- orthorhombic In₄GaAs₄N in Imm2, orthorhombic: r²SCAN (remark: doubtful: the cell and its end members may not have kept one structure) energy of mixing from GaIn4N5 and GaIn4As5 in the Imm2 structure 148.1 meV/atom